Simulation summary

Compound, Symmetry, Theory, "Near-Fermi-level density of states (DOS, window half-width ≈ 0.2 eV) [states/eV per atom]", Average electron speed at the Fermi level [10⁵ m/s]
CaGeCO, No. 156, rSCAN, 0.925, 1.716